stage-1 C<sub>8</sub>Rb
functional: PBE
average volume per atom: 13.5 A^3/atom